Computed values

| Crystal | Symmetry | Theory | Volume [Å3/atom] |
|---|---|---|---|
| rhombohedral Nb-Al compound NbAl | R-3m | MACE-MPA-0 (machine-learned potential) | 17.6 |